Simulation summary

| crystal | space group | case | method | result |
|---|---|---|---|---|
| Na2Pr4O2Cl9 | No. 11 | 300 K | r2SCAN | cutoff frequency for 50% of the phonon heat transport in 100 nm grains 38 cm-1; cutoff frequency for 90% of the phonon heat transport in 100 nm grains 412 cm-1 |
| praseodymium orthotantalate | No. 14 | - | r2SCAN | maximum polar LO phonon wavenumber 844 cm-1 |